DFT results

D022 TaAl3 (I4/mmm), aluminum-site arsenic (site 2 of 2), substituted fraction x = 1/27
functional: r2SCAN
lattice constant a: 3.844 Å
lattice constant c: 8.483 Å
mean distance from the doped site to its 12 nearest neighbours: 2.839 Å
change in volume per atom: 0.172 %

YInBi2, (110) film, about 9 Å thick
functional: PBEsol
lattice constant a: 5.874 Å
lattice constant b: 6.476 Å
mean distance to the nearest neighbour: 3.177 Å
height between the outermost atoms: 5.991 Å

ZnTiF6 (P-31c)
functional: PBEsol
lattice constant a: 5.023 Å
lattice constant c: 9.220 Å

ZrAuIn (P63/mmc)
functional: r2SCAN
lattice constant a: 4.816 Å
lattice constant c: 6.107 Å

ZrCoZn (P31m), Ru substituting for Co (9-fold site), 1 in 9
functional: r2SCAN
lattice constant a: 6.879 Å
lattice constant c: 3.371 Å
mean distance from the doped site to its 9 nearest neighbours: 2.701 Å
change in volume per atom: 1.204 %

YSc6InN8 (R3m)
functional: r2SCAN
lattice constant a: 3.237 Å
lattice constant c: 63.13 Å

Ca2GaBi4 (I4/mmm)
functional: r2SCAN
lattice constant a: 6.716 Å
lattice constant c: 9.646 Å

Sr2Zn4In3Ge (C222), indium-site thallium (4-fold site), substituted fraction x = 1/9
functional: r2SCAN
lattice constant a: 6.399 Å
lattice constant b: 6.396 Å
lattice constant c: 11.36 Å
mean distance from the doped site to its 4 nearest neighbours: 2.750 Å
change in volume per atom: 0.549 %

MoPt4 (I4/m)
functional: r2SCAN
lattice constant a: 6.237 Å
lattice constant c: 3.905 Å
density: 19.16 g/cm³
mean distance to the nearest neighbour: 2.743 Å
shortest distance between two atoms: 2.739 Å

SnAt2 (P63mc)
functional: r2SCAN+rVV10
lattice constant a: 4.532 Å
lattice constant c: 14.45 Å
density: 6.959 g/cm³
mean distance to the nearest neighbour: 3.263 Å
mean spacing of the layers: 7.226 Å

ZrNb2Mo (P4/mmm)
functional: r2SCAN
lattice constant a: 3.250 Å
lattice constant c: 7.015 Å
density: 8.358 g/cm³
mean distance to the nearest neighbour: 2.833 Å
shortest distance between two atoms: 2.771 Å

Ba2Ir3AgSn4 (C222), tin-site lead (site 1 of 3), substituted fraction x = 1/12
functional: r2SCAN
lattice constant a: 6.715 Å
lattice constant b: 6.721 Å
lattice constant c: 10.72 Å
mean distance from the doped site to its 4 nearest neighbours: 2.781 Å
change in volume per atom: 0.569 %

D022 NbPd3, palladium-site hafnium (site 1 of 2), substituted fraction x = 1/27
functional: r2SCAN
lattice constant a: 3.922 Å
lattice constant c: 8.037 Å
mean distance from the doped site to its 12 nearest neighbours: 2.831 Å
change in volume per atom: 1.254 %

Al3B3P4As2 (Cm)
functional: r2SCAN
lattice constant a: 18.97 Å
lattice constant b: 3.579 Å
lattice constant c: 6.243 Å

TiTaPt2Al4 (Pmm2)
functional: r2SCAN
lattice constant a: 3.700 Å
lattice constant b: 3.944 Å
lattice constant c: 8.458 Å

Hf2TiGeO8 (Cmmm), germanium-site silicon, substituted fraction x = 1/4
functional: r2SCAN
lattice constant a: 6.515 Å
lattice constant b: 6.618 Å
lattice constant c: 6.152 Å
mean distance from the doped site to its 6 nearest neighbours: 1.833 Å
change in volume per atom: -0.935 %

AuCuSi (F-43m)
functional: r2SCAN
lattice constant a: 5.743 Å
density: 10.12 g/cm³
mean distance to the nearest neighbour: 2.487 Å
shortest distance between two atoms: 2.487 Å

YCuW2O8 (P-1)
functional: r2SCAN
lattice constant a: 5.014 Å
lattice constant b: 6.028 Å
lattice constant c: 6.035 Å
density: 6.953 g/cm³
mean distance to the nearest neighbour: 1.871 Å
mean distance from W to its 6 nearest neighbours: 1.962 Å

FePdNi6 (P-6m2), Mn substituting for Ni (site 1 of 2), 1 in 18
functional: r2SCAN
lattice constant a: 5.056 Å
lattice constant c: 4.114 Å
mean distance from the doped site to its 12 nearest neighbours: 2.550 Å
change in volume per atom: 1.162 %

geikielite (MgTiO3), magnesium-site iron, substituted fraction x = 1/8
functional: r2SCAN
lattice constant a: 5.056 Å
lattice constant c: 13.88 Å
mean distance from the doped site to its 6 nearest neighbours: 2.104 Å
change in volume per atom: 0.129 %

HfGe3O8 (C2/m), germanium-site indium (site 2 of 2), substituted fraction x = 1/9
functional: r2SCAN
lattice constant a: 9.146 Å
lattice constant b: 5.999 Å
lattice constant c: 4.572 Å
mean distance from the doped site to its 6 nearest neighbours: 2.117 Å
change in volume per atom: 3.534 %

Fe3Al2Si3 (P-1), aluminum-site lithium (15-fold site), substituted fraction x = 1/8
functional: r2SCAN
lattice constant a: 4.552 Å
lattice constant b: 6.269 Å
lattice constant c: 7.420 Å
mean distance from the doped site to its 15 nearest neighbours: 2.763 Å
change in volume per atom: 0.159 %

BiSbTe3 (Pmn21)
functional: r2SCAN+D3(BJ)
lattice constant a: 4.293 Å
lattice constant b: 13.04 Å
lattice constant c: 12.25 Å

YGe2NbO8 (I-4m2), Sb substituting for Ge (site 1 of 2), 1 in 6
functional: r2SCAN
lattice constant a: 6.812 Å
lattice constant c: 6.344 Å
mean distance from the doped site to its 4 nearest neighbours: 1.941 Å
change in volume per atom: 2.824 %